First-principles data

We ran r2SCAN + one-dimensional multiphonon theory with HSE06 coupling on the vacancy–Nb complex (V_O–Nb_Hf) in baddeleyite-type HfO₂ (O site in a shell of 3 Hf, mean radius 2.08 Å, charge states +3 and +2 with net moments of 0 μB and 1 μB respectively) (remark: the pair isn't bound at some charges; from an extrapolated curve; other routes probably dominate; such values missed their lab check badly, and real capture can be far faster) and found that its electron-capture cross section of the +3 charge state at 300 K, direct multiphonon process is 7.8e-18 cm².
When interstitial N (Nᵢ) in GaInO₄Zn [#10] (ordered-cation model, N↑ − N↓ equivalent to 1 μB at q = +2 and 2 μB at q = +1, q = +2 not in its lowest-energy configuration but a metastable one) is calculated with HSE06 + one-dimensional multiphonon theory (remark: one charge is never the lowest (negative U); other routes probably dominate; such values missed their lab check badly, and real capture can be far faster), the electron-capture cross section of the +2 charge state at 300 K, direct multiphonon process is 2.4e-16 cm², the electron-capture cross section of the +2 charge state at 150 K, direct multiphonon process is 2.9e-16 cm², the electron-capture cross section of the +2 charge state at 450 K, direct multiphonon process is 2.3e-16 cm², the electron capture coefficient Cn at 300 K by direct multiphonon capture, initial charge state +2 is 5.7e-09 cm³/s and the activation energy of the electron capture cross-section near 300 K, charge state +2 is 0.00 eV.
When a Pd dopant on a Zn site (Pd_Zn) in zincite (OZn) (spin state with total moment 2 μB for defect charge 0 and 1 μB for defect charge -1) is calculated with HISS + one-dimensional multiphonon theory with HSE06 coupling (remark: such values missed their lab check badly, and real capture can be far faster), the electron-capture cross section of the 0 charge state at 300 K, direct multiphonon process is 5.5e-16 cm².
We ran DD-r2SCAN + one-dimensional multiphonon theory with HSE06 coupling on interstitial H next to interstitial O in beta-Si3N4 [P63/m] (net spin 1 μB at charge 0 and 0 μB at charge -1, in a metastable form at charge 0) (remark: one charge is never the lowest (negative U); from an extrapolated curve; near or past the s-wave limit, so it only shows fast capture; such values missed their lab check badly, and real capture can be far faster) and found that its σp(T = 300 K) for direct multiphonon capture of a hole at a defect of charge -1 is 1.2e-13 cm².
We ran r2SCAN + one-dimensional multiphonon theory with HSE06 coupling on an Au dopant on a Si site (Au_Si) in 4H-CSi (hexagonal Si site, spin moment 2 μB in charge state +1 and 3 μB in charge state 0) (remark: from an extrapolated curve; such values missed their lab check badly, and real capture can be far faster) and found that its σp(T = 300 K) for direct multiphonon capture of a hole at a defect of charge 0 is 3.9e-15 cm².
When N at a substitutional site (N_Si) in Si-I (spin state with total moment 0 μB for defect charge +1 and 1 μB for defect charge 0) is calculated with HSE06 + one-dimensional multiphonon theory (remark: the carrier changes its orbital on the way; such values missed their lab check badly, and real capture can be far faster), the σp(T = 300 K) for direct multiphonon capture of a hole at a defect of charge 0 is 1e-14 cm², the σp(T = 150 K) for direct multiphonon capture of a hole at a defect of charge 0 is 1.4e-14 cm², the σp(T = 450 K) for direct multiphonon capture of a hole at a defect of charge 0 is 7.9e-15 cm², the direct multiphonon rate coefficient for hole capture at T = 300 K into the defect with initial charge q = 0 is 1.6e-07 cm³/s and the apparent activation energy Eσ for hole capture at charge 0, from the cross-section near 300 K is -0.01 eV.
When a Si-site vacancy (V_Si) in hafnon (HfO₄Si) (spin state with total moment 2 μB for defect charge 0 and 1 μB for defect charge -1) is calculated with DD-r2SCAN + one-dimensional multiphonon theory with HSE06 coupling (remark: the same atoms are lower as another defect; from an extrapolated curve; other routes probably dominate; such values missed their lab check badly, and real capture can be far faster), the σp(T = 300 K) for direct multiphonon capture of a hole at a defect of charge -1 is 9e-20 cm².
When a Te dopant on an O site (Te_O) in baddeleyite (O₂Zr) (O sublattice position coordinated by 4 Zr atoms, mean separation 2.21 Å, total spin magnetization 1 μB (charge state +5), 0 μB (charge state +4), metastable state of the +4 defect) is calculated with HSE06 + one-dimensional multiphonon theory (remark: it has rearranged away from the named sites; one charge is never the lowest (negative U); an unsure charge correction; the host also self-traps holes; the repulsion is overstated; depends on where the coupling is taken; such values missed their lab check badly, and real capture can be far faster), the σp(T = 300 K) for direct multiphonon capture of a hole at a defect of charge +4 is 1.2e-22 cm², the σp(T = 450 K) for direct multiphonon capture of a hole at a defect of charge +4 is 2.1e-21 cm², the direct multiphonon rate coefficient for hole capture at T = 300 K into the defect with initial charge q = +4 is 7.6e-16 cm³/s and the apparent activation energy Eσ for hole capture at charge +4, from the cross-section near 300 K is 0.20 eV.
We ran DD-r2SCAN + one-dimensional multiphonon theory with HSE06 coupling on the vacancy–Ga complex (V_Ge–Ga_Ge) in Ge-I (spin state with total moment 0 μB for defect charge -1 and 1 μB for defect charge -2) (remark: the spin is unsure; depends on the cell's size; such values missed their lab check badly, and real capture can be far faster) and found that its electron-capture cross section of the -1 charge state at 300 K, direct multiphonon process is 2.3e-23 cm².
When interstitial B in zinc-blende SiGe [F-43m] (an ordered alloy, net spin 1 μB at charge 0 and 0 μB at charge -1, in a metastable form at charge -1) is calculated with DD-r2SCAN + one-dimensional multiphonon theory with HSE06 coupling (remark: one charge is never the lowest (negative U); a lower electronic state was found; such values missed their lab check badly, and real capture can be far faster), the electron-capture cross section of the 0 charge state at 300 K, direct multiphonon process is 1.8e-14 cm².
We ran HISS + one-dimensional multiphonon theory with HSE06 coupling on a Rh dopant on an Al site (Rh_Al) in α-Al₂O₃ [#167] (spin state with total moment 1 μB for defect charge +1 and 0 μB for defect charge 0) (remark: depends on where the coupling is taken; such values missed their lab check badly, and real capture can be far faster) and found that its σp(T = 300 K) for direct multiphonon capture of a hole at a defect of charge 0 is 7e-18 cm².
We ran r2SCAN + one-dimensional multiphonon theory with HSE06 coupling on the H–Ga complex (Hᵢ–Ga_Si) in α-quartz O₂Si (spin state with total moment 1 μB for defect charge +1 and 0 μB for defect charge 0) (remark: one charge would lose its carrier to a band; depends on the cell's size; such values missed their lab check badly, and real capture can be far faster) and found that its σp(T = 300 K) for direct multiphonon capture of a hole at a defect of charge 0 is 1.1e-18 cm².